formula  case  functional  remark  magnitude of the vacuum-level offset between the two faces [eV]
unsupported (11-20) slab of corundum-type α-Al2O3 (space group R-3c) containing 6 cation layers  indexed on a 4.8 × 4.8 × 13.0 Å cell, with 2 HCl taken up on each face per 36 Å² cell  PBEsol on r2SCAN+rVV10 geometries  not checked against measurements; sensitive to the arrangement of H  0.01